DFT results

r²SCAN predicts that the (111) facet of diamond cubic tin (slab thickness 11.3 Å, H-passivated) has a calculated E_g^dir of 0.305 eV. When bulk Sn (α, Fd-3m) is measured, the band gap is 0.0 eV (0 K).
HSEsol predicts that CsCl-type potassium iodide has a calculated E_g^dir of 4.491 eV. Experiment gives KI (B1 (NaCl-type), Fm-3m) a band gap of 6.2 eV.